Calculated properties

CaYPt2 (Amm2) | SCAN+rVV10 (remark: doubtful: it includes the strain energy of another functional's geometry) | formation energy from the elements: -1.2 eV/atom
tetragonal AlB2P2As (No. 119), biaxial ε∥ = +2%, (001) plane | SevenNet-l3i5 (machine-learned potential) | strain energy per atom: 7.294 meV atom⁻¹ | average in-plane normal stress (+ tensile, − compressive): 3.897 GPa